DFT results

1. Ac2Au4ZnSi3 (space group P-4m2, No. 115): DFT (r2SCAN) wavelength of the reflectance dip 650 nm, reflectance at the local minimum of the reflection spectrum 46 %
2. AuZnGa (space group F-43m, No. 216): DFT (r2SCAN) wavelength of the reflectance dip 440 nm, reflectance at the local minimum of the reflection spectrum 49 %
3. La2Ir3AuSi4 (space group P-4m2): DFT (r2SCAN) wavelength of the reflectance dip 450 nm, reflectance at the local minimum of the reflection spectrum 35 %
4. YSc2RhAl3Si2 (space group Amm2, No. 38): DFT (r2SCAN) wavelength of the reflectance dip 530 nm, reflectance at the local minimum of the reflection spectrum 47 %